In3Co (P63/mmc) by DFT-PBEsol (remark: without LO-TO splitting) → highest optical phonon frequency at Γ 227 cm-1